DFT results

B impurity at the bcc-W Σ11(332)[1-10] STGB, one solute atom per 0.94 nm² by DFT-r2SCAN (remark: not checked against measurements) → free-surface segregation energy from an interstitial site in bulk W (negative if bound) (solute at its most stable site on either fracture surface) -2.57 eV
GaN, Mn_Ga–H_i, charge 0, spin 5/2, about C3v symmetry, nucleus: N with 4 Ga at 1.99 to 2.00 Å and 1 Mn at 2.46 Å, 2.46 Å from the atom with the most spin by r2SCAN on HSE06 geometries (remark: in a test radical the isotropic part was over 25% off the all-electron value) → isotropic ¹⁴N hyperfine coupling a 6.28 MHz, axial ¹⁴N hyperfine coupling b (A∥ = a + 2b) 0.52 MHz
cerium-doped HfO2, monoclinic P21/c polymorph, 12.5% cation-site doping, clamped to the polar phase's (001) plane at +2% biaxial strain, in its own lowest orientation, one quasi-random Hf28Ce4O64 cell by r2SCAN+rVV10 (remark: not checked against measurements) → energy relative to the polar Pca21 film -47.4 meV per formula unit
Al(N(CH3)2)2(acac) adsorbed on Al-terminated NiAl(100), acac: acetylacetonate by r2SCAN+rVV10//rev-vdW-DF2 (remark: the same calculation in rev-vdW-DF2 missed its lab check on binding energies) → harmonic free energy of adsorption at 10 Pa (200 °C) -2.75 eV, harmonic free energy of adsorption at 10 Pa (300 °C) -2.39 eV, harmonic free energy of adsorption at 10 Pa (400 °C) -2.03 eV
Pd adatom on the Si-terminated PdSi(100) surface (MnP structure), ideal cut by DFT-PBEsol (remark: the same calculation in r2SCAN missed its lab check on pure metals' adatoms; its lowest form is Pd on Si's site plus Si adatom; a lower form of the defect may exist; may not be converged with the cell's size; another, rearranged cut of this plane is lower; this ideal face wouldn't be stable in equilibrium) → migration barrier (along [010]) 0.33 eV, activation energy of diffusion, formation plus migration (along [010], stoichiometric crystal at 300 °C) 0.86 eV, migration barrier counted from the lowest metastable state on its path (along [010]) 0.26 eV
reaction intermediate of Sc(CH3)Br2 + Al(CH3)3 → Sc(CH3)2Br + Al(CH3)2Br (ligand exchange, gas phase), singlet, with both the old and the new bonds by r2SCAN-D4//ωB97X-D3(BJ) (remark: not checked against measurements) → enthalpy at 298 K relative to the separated reactants -141.9 kJ/mol
single Co adatom at a close-packed step of Pt(100) by RPBE → energy at the step's foot relative to the terrace -0.131 eV
amorphous indium gallium zinc oxide with an atomic ratio of In:Ga:Zn = 2:1:2, Ga atom (bonded to 5 O at 1.82 to 2.22 Å), defect-free, quenched sample 6 by LAK on r2SCAN geometries (remark: such values missed their lab check; a learned potential made the glass) → quadrupole coupling C_Q of ⁷¹Ga 35.2 MHz
an O vacancy near the interface of HfO2/SiO2 on Si(001), 3.6 Å into the amorphous HfO2 from interface 3, the second interface of SiO2 with HfO2, at a site bonded to 3 Hf by HISS (remark: one site in one model; not converged with the cell's size; a lower structure may be missing; the same calculation in HSE06 missed its lab check) → transition level above valence band of Si (+2/0) 0.70 eV
an O vacancy with added S near the interface of amorphous SiO2 on amorphous InGaZnO4 (model 2), 1.3 Å into the amorphous InGaZnO4 from interface 2 by DFT-HSE06 (remark: one site in one model; a lower structure may be missing; the passivant doesn't stay bonded at the defect; an unsure charge correction; its depth differs with its charge; not checked against measurements) → binding energy (positive if bound) relative to a free S atom (Fermi level at the VBM of amorphous InGaZnO4) 9.97 eV, binding energy (positive if bound) relative to a free S atom (Fermi level at mid-gap of amorphous InGaZnO4) 4.73 eV
Ti at the Σ13 (510)[001] symmetric tilt grain boundary in fcc Al, one solute atom per 1.22 nm² by DFT-r2SCAN (remark: only its sign was checked against measurements; may depend on the cell's size) → Rice-Wang change in the work of separation per solute atom (negative if embrittling) (solute left where the cleavage finds it) 1.17 eV, change in the work of separation per area (solute left where the cleavage finds it) 0.15 J/m²
W diffusion along the coincidence interface of Ru(0001) with Al-terminated α-Al2O3(0001), matched at 3:1 surface cells, rotated by 30°, Al2O3 strained by -1.6% and -1.6% by DFT-r2SCAN (remark: this method missed its lab check; an idealized interface; the cell's two interfaces act on each other across the thin layer) → energy of the substitutional W above the most stable state of W there 0.00 eV
interstitial H in the HfO2/Ge(001) interface region, 3.9 Å into the Ge from interface 1, the upper (001) face of Ge against HfO2, bonded to 1 Ge at charge +1, bonded to 1 Ge at charge -1, Fermi level at the VBM of Ge, against H2 molecules by DFT-HSE06 (remark: one site in one model; its depth differs with its charge; not checked against measurements) → formation energy (charge -1) 1.78 eV
amorphous indium gallium zinc oxide with an atomic ratio of In:Ga:Zn = 1:3:6, Zn atom (neighbours O at 1.83 and 1.87 Å; nearest metal Ga at 2.62 Å; 2.04 Å from the defect) at an O vacancy holding one H (charge 0; as H on metal; the missing O was bonded to 2 Ga and 2 Zn; nearest metals Zn at 2.0 Å, Zn at 2.1 Å, Ga at 2.1 Å, Ga at 2.3 Å and Zn at 3.1 Å) by LAK on r2SCAN geometries (remark: a learned potential made the glass; this form is never the stable one in HSE06) → net s spin on the atom (in its PAW sphere) 0.039 electrons, net p spin on the atom (in its PAW sphere) 0.063 electrons, net d spin on the atom (in its PAW sphere) 0.024 electrons
amorphous In-Ga-Zn oxide (In:Ga:Zn = 4:1:1), O atom (neighbours In at 2.14 Å (which has 6 O), In at 2.18 Å (6 O), In at 2.24 Å (5 O), In at 2.40 Å (5 O)), defect-free, quenched sample 7, rearranged to a lower form, 1 eV broadening, energy scale calibrated to ZnO's measured peak by LAK with a full core hole on r2SCAN geometries (remark: not checked against measurements; a learned potential made the glass) → peak cross-section of the O K-edge absorption (1st of 2 peaks) 1.26 Mb, peak cross-section of the O K-edge absorption (2nd of 2 peaks) 0.87 Mb
amorphous indium gallium zinc oxide with an atomic ratio of In:Ga:Zn = 3:1:1, O atom (bonded to 3 In and 1 Zn; 3.87 Å from the defect) at an O vacancy with one H 2.7 Å away (charge -1; as H on metal; the missing O was bonded to 4 In; the metals nearest to the vacant site are In at 1.9 Å, In at 2.3 Å, In at 2.6 Å, In at 2.7 Å and In at 2.8 Å) by LAK on r2SCAN geometries (remark: such values missed their lab check; a learned potential made the glass; it may ionize in a larger cell; metals trap two of the electrons, and in HSE06 such forms are almost never as stable as charge +1) → quadrupole coupling C_Q of ¹⁷O 3.71 MHz